{"formula": "Mg(H2SO4)2(HSO4)2", "sg": "P21/c", "case": "(001) surface, ending in O over H (out of HO2), 2 O (out of HO2), H (out of HO), O, half a plane of S, O (out of HO), O, H (out of HO2), 2 O (out of HO2) and Mg, from the bulk band edges", "xc": "DFT-HSE06", "ionization potential [eV]": 10.15}
{"formula": "YAgSn₂S₄", "sg": "P2/m", "case": "(101̄) facet, top layer a half-occupied layer of AgSn, then S, from the bulk band edges", "xc": "DFT-HSE06", "ionization potential [eV]": 4.95}
{"formula": "TeOF₂", "sg": "P2₁", "case": "(101̄) facet, top layer F, then F, 2 Te and O, from the bulk band edges", "xc": "DFT-HSE06", "ionization potential [eV]": 8.67}
{"formula": "Cu₃VSeS₃", "sg": "R3m", "case": "(0001) facet, top layer V, then SeS₃, from the bulk band edges", "xc": "DFT-HSE06", "ionization potential [eV]": 4.45}
{"formula": "MgMo2O5", "sg": "Cmcm", "case": "(001) surface, ending in O over Mo, from the bulk band edges", "xc": "r2SCAN+U", "ionization potential [eV]": 5.64}
{"formula": "AgNbO(SeO₃)₂", "sg": "Cmcm", "case": "(110) facet, top layer O, then a half-occupied layer of Ag, Se and 3 O, from the bulk band edges", "xc": "r2SCAN+rVV10", "ionization potential [eV]": 6.10}
{"formula": "CaSb₂F₈", "sg": "C2/m", "case": "(201̄) facet, top layer F, then F and 2 F, from the bulk band edges", "xc": "DFT-HSE06", "ionization potential [eV]": 8.60}
{"formula": "beta-As2Te3", "sg": "R-3m", "case": "(01-111) surface, ending in Te over As, from the bulk band edges", "xc": "DFT-HSE06", "ionization potential [eV]": 4.90}